Calculated properties

## O vacancy near the amorphous Al2O3/amorphous SiO2 interface, distance to interface 1 = 1.7 Å, in a-SiO2, Si coordination number 2
HSE06 hybrid DFT results
remark: one site in one model; a metastable level; this method missed its lab check; includes rebonding
unrelaxed trap level (+1 → 0, initial-state geometry) above the valence band top of amorphous Al2O3: 5.70 eV
reorganisation energy released in charge state 0 after vertical charge transition from +1: 3.37 eV
unrelaxed trap level (0 → +1, initial-state geometry) above the valence band top of amorphous Al2O3: -0.09 eV
reorganisation energy released in charge state +1 after vertical charge transition from 0: 2.42 eV
configuration-coordinate difference ΔQ between the +1 and 0 charge states: 13.1 amu^½ Å